DFT results

r2SCAN meta-GGA predicts that Sr16ZrGe15O48 [Fm-3m] (temperature: 300, carriers: electrons, doping: 19) has an effective PO phonon energy ħω_PO of 70 meV and a longitudinal modulus used as AMSET input of 366 GPa.

r2SCAN meta-GGA gives the (100) surface of La3Co2Al3 [C2/m] (no spin) a surface energy γ of 0.79 J/m^2.